The point defect Br_C in 4H-SiC (polytype 4H, site C_h, q = +3, carrier scattering excluded, direction-averaged) was studied in r2SCAN + T-matrix and Boltzmann transport (remark: this method missed its lab check on dopants that give free carriers; the defect's scattering is probably a little low), where its threshold defect concentration (lowering the lattice thermal conductivity at 300 K by 10%) equals 2e+18 cm⁻³ and its threshold defect concentration (lowering the lattice thermal conductivity at 300 K by 50%) equals 4.7e+19 cm⁻³.
Cd on C's site in C (space group Fd-3m) (charge -2, no free-carrier scattering) was studied in PBEsol (partly with r2SCAN force constants) + T-matrix and Boltzmann transport (remark: the same calculation in r2SCAN missed its lab check on dopants that give free carriers; from a small supercell, whose images affect the defect strongly), where its threshold defect concentration (lowering the lattice thermal conductivity at 300 K by 10%) equals 1.2e+18 cm⁻³ and its threshold defect concentration (lowering the lattice thermal conductivity at 300 K by 50%) equals 1.8e+19 cm⁻³.